1. SnO (F-43m, no. 216): r²SCAN (remark: doubtful: it includes the strain energy of another functional's geometry) ΔE (vs. Cmc21 phase) 479.0 meV per atom